Computed values

We ran CCSD(T)//ωB97X-D3(BJ) on gaseous TiCl3(OSiH3) (name: trichloro(siloxo)titanium) (remark: not checked against measurements; the ion is at best metastable) and found that its IE_ad is 10.91 eV.
When gaseous BF2(SMe2) (name: (dimethyl sulfide)difluoroboron) is calculated with ωB97M-V//ωB97X-D3(BJ) (remark: not checked against measurements), the IE_ad is 5.11 eV.
We ran B2GP-PLYP-D3(BJ)//ωB97X-D3(BJ) on gaseous CuI (name: copper monoiodide) (remark: not checked against measurements; includes a large, rough spin-orbit shift) and found that its IE_ad is 8.79 eV.
When gaseous Ru(EtCp)Me(CO)2 (name: dicarbonyl(ethylcyclopentadienyl)(methyl)ruthenium) is calculated with B2GP-PLYP-D3(BJ)//ωB97X-D3(BJ) (remark: not checked against measurements), the IE_ad is 7.76 eV, the electron affinity (adiabatic) is 0.08 eV and the negative-ion vertical detachment energy is 0.93 eV.
When gaseous GaH2(NH2) (name: amidodihydridogallium) is calculated with ωB97M-V//ωB97X-D3(BJ) (remark: not checked against measurements), the IE_ad is 9.16 eV.
When gaseous SiF3Br (name: bromotrifluorosilane) is calculated with ωB97M-V//ωB97X-D3(BJ), the IE_ad is 11.46 eV.
When gaseous GaCl(OiPr) (name: chloro(isopropoxo)gallium) is calculated with B2GP-PLYP-D3(BJ)//ωB97X-D3(BJ) (remark: not checked against measurements; the ion is at best metastable), the IE_ad is 7.41 eV.
We ran ωB97M-V//ωB97X-D3(BJ) on gaseous IrOF4 (name: tetrafluorooxoiridium) (remark: not checked against measurements) and found that its IE_ad is 11.59 eV, its electron affinity (adiabatic) is 4.64 eV and its negative-ion vertical detachment energy is 5.19 eV.
We ran CCSD(T)//ωB97X-D3(BJ) on gaseous Ir(NH2) (name: amidoiridium) (remark: not checked against measurements) and found that its IE_ad is 8.13 eV, its electron affinity (adiabatic) is 1.10 eV and its negative-ion vertical detachment energy is 1.23 eV.
We ran B2GP-PLYP-D3(BJ)//ωB97X-D3(BJ) on gaseous TaF5(C2H4) (name: (ethylene)pentafluorotantalum) (remark: not checked against measurements; DFT may falsely share the charge between the ion's pieces) and found that its adiabatic IE to a weakly bound cationic complex of fragments is 10.21 eV.
We ran ωB97M-V//ωB97X-D3(BJ) on gaseous SiCl2Br (name: bromodichlorosilyl radical) and found that its IE_ad is 7.67 eV.
We ran r2SCAN-D4//ωB97X-D3(BJ) on gaseous tBuCOOH (name: pivalic acid) and found that its IE_ad is 9.42 eV.
When gaseous InCl(NHtBu) (name: (tert-butylamido)chloroindium) is calculated with ωB97M-V//ωB97X-D3(BJ) (remark: not checked against measurements), the IE_ad is 6.93 eV.
When gaseous AsH2 (name: arsenic dihydride) is calculated with r2SCAN-D4//ωB97X-D3(BJ), the IE_ad is 9.67 eV.
When gaseous AlCl3(C2H4) (name: trichloro(ethylene)aluminium) is calculated with PBE0-D3(BJ)//ωB97X-D3(BJ) (remark: not checked against measurements; DFT may falsely share the charge between the ion's pieces), the adiabatic IE to a weakly bound cationic complex of fragments is 9.95 eV.
We ran CCSD(T)//ωB97X-D3(BJ) on gaseous Ti(SiH3)4 (name: tetrakis(silyl)titanium) (remark: not checked against measurements) and found that its first adiabatic ionization energy (cation relaxes to a rearranged structure) is 5.44 eV, its vertical electron affinity is 2.57 eV, its electron affinity (adiabatic) is 2.93 eV and its negative-ion vertical detachment energy is 3.17 eV.
When gaseous ReF4 (name: rhenium tetrafluoride) is calculated with CCSD(T)//ωB97X-D3(BJ) (remark: not checked against measurements), the IE_ad is 9.91 eV and the vertical electron affinity is 2.99 eV.
When gaseous BMe(OAc) (name: (acetato)(methyl)boron) is calculated with ωB97M-V//ωB97X-D3(BJ) (remark: not checked against measurements), the IE_ad is 6.39 eV.
We ran ωB97M-V//ωB97X-D3(BJ) on gaseous FeI2(CO)2 (name: dicarbonyldiiodoiron) (remark: not checked against measurements; a ground state's spin is unsure; spin-contaminated) and found that its first adiabatic ionization energy (cation relaxes to a rearranged structure) is 8.62 eV.
We ran ωB97M-V//ωB97X-D3(BJ) on gaseous Mo(C4H6)(CO) (name: (butadiene)(carbonyl)molybdenum) (remark: not checked against measurements; a ground state's spin is unsure) and found that its IE_ad is 6.55 eV, its electron affinity (adiabatic) is 0.70 eV and its negative-ion vertical detachment energy is 0.73 eV.
We ran r2SCAN-D4//ωB97X-D3(BJ) on gaseous H2S (name: hydrogen sulfide) (remark: not checked against measurements) and found that its IE_ad is 10.29 eV.
We ran CCSD(T)//ωB97X-D3(BJ) on gaseous AuI2 (name: gold diiodide) (remark: not checked against measurements; a ground state's spin is unsure) and found that its IE_ad is 8.76 eV.
We ran PBE0-D3(BJ)//ωB97X-D3(BJ) on gaseous Ge(SiCl3)Cl3 (name: trichloro(trichlorosilyl)germane) (remark: not checked against measurements) and found that its IE_ad is 9.79 eV, its vertical electron affinity is 0.53 eV, its electron affinity (adiabatic) is 1.88 eV and its negative-ion vertical detachment energy is 3.67 eV.
We ran CCSD(T)//ωB97X-D3(BJ) on gaseous FeF(CO) (name: carbonylfluoroiron) (remark: not checked against measurements) and found that its IE_ad is 7.89 eV, its vertical electron affinity is 1.30 eV, its electron affinity (adiabatic) is 1.52 eV and its negative-ion vertical detachment energy is 1.59 eV.
When gaseous Ga(tBu)3 (name: tris(tert-butyl)gallium) is calculated with B2GP-PLYP-D3(BJ)//ωB97X-D3(BJ) (remark: not checked against measurements), the IE_ad is 7.21 eV, the electron affinity (adiabatic) is 0.27 eV and the negative-ion vertical detachment energy is 0.90 eV.
We ran PBE0-D3(BJ)//ωB97X-D3(BJ) on gaseous Se(NEtMe)(OH) (name: (ethylmethylamido)(hydroxo)selenium) (remark: not checked against measurements; the ion is at best metastable) and found that its IE_ad is 7.52 eV.
We ran r2SCAN-D4//ωB97X-D3(BJ) on gaseous InBr3(SMe2) (name: tribromo(dimethyl sulfide)indium) (remark: not checked against measurements; DFT may falsely share the charge between the ion's pieces) and found that its adiabatic IE to a weakly bound cationic complex of fragments is 8.81 eV.
When gaseous PClBr2 (name: dibromochlorophosphine) is calculated with ωB97M-V//ωB97X-D3(BJ) (remark: not checked against measurements), the IE_ad is 9.50 eV, the vertical electron affinity is 0.08 eV, the electron affinity (adiabatic) is 1.58 eV and the negative-ion vertical detachment energy is 3.71 eV.
When gaseous CuCp(thf) (name: (cyclopentadienyl)(tetrahydrofuran)copper) is calculated with B2GP-PLYP-D3(BJ)//ωB97X-D3(BJ) (remark: not checked against measurements; the double hybrid and the other functionals disagree), the IE_ad is 7.13 eV.
When gaseous BCl2(NHMe) (name: dichloro(methylamino)borane) is calculated with ωB97M-V//ωB97X-D3(BJ) (remark: not checked against measurements), the IE_ad is 9.68 eV.
When gaseous CF2CFOCF2CF2 is calculated with ωB97M-V//ωB97X-D3(BJ) (remark: not checked against measurements), the first adiabatic ionization energy (cation relaxes to a rearranged structure) is 8.00 eV.
We ran CCSD(T)//ωB97X-D3(BJ) on gaseous nPrCOOH (name: butyric acid) (remark: not checked against measurements) and found that its first adiabatic ionization energy (cation relaxes to a rearranged structure) is 9.45 eV.